When CrPb3SeTe3 (R3m, no. 160) is calculated with SevenNet-l3i5 (machine-learned potential), the VRH shear modulus G is 19.11 GPa, the aggregate Young's modulus Y (VRH) is 49.53 GPa, the elastic stiffness constant C11 is 62.76 GPa, the elastic stiffness constant C12 is 24.56 GPa, the elastic stiffness constant C13 is 33.02 GPa and the elastic stiffness constant C33 is 56.75 GPa.